DFT results

Calculations on UHfNb2C4 (space group R3m) with r²SCAN yield a density of 10.85 g/cm³, an energy above competing phases of 39 meV/atom, a cohesive energy of 7.57 eV/atom and a states at Fermi level of 0.57 per eV per atom.